Simulation summary

reaction IrCl(CO)$_3$* + Si* → Ir(CO)$_3$* + SiCl* on Ir(111) precovered with 7.8 Si per nm², 1.03 nm² cell | RPBE//rev-vdW-DF2 (remark: a bond is so stretched that an adsorbate may be little more than its pieces; it may split as it lands; the barrier may be far too high, as the path may not begin at the reactant's lowest pose; only an estimate, as no saddle converged) | ΔE‡ from the separately adsorbed reactants 0.88 eV
the reaction Co(acac)3* → Co(acac)2* + acac* on Co/Si-terminated CoSi(100) precovered with 14.1 Si per nm², 1.56 nm² cell, acac: acetylacetonate | rev-vdW-DF2 (remark: this method missed its lab check on clean surfaces' barriers) | TS energy vs. gas-phase reactant -0.65 eV
the reaction HCHO* → CH2* + O* on Ru(0001) precovered with 1.3 hfac per nm², 1.59 nm² cell, hfac: hexafluoroacetylacetonate | RPBE//rev-vdW-DF2 | activation energy (E$_a$) relative to the adsorbed reactant state 0.94 eV | E$_{TS}$ − E(separately adsorbed products) 2.10 eV
reaction 2 WOCl4(g) → W(s) + WO2Cl2(g) + 3 Cl2(g) | ωB97M(2) with measured sublimation enthalpies (remark: the same calculation in ωB97M-V missed its lab check) | reaction enthalpy at 298 K 7.19 eV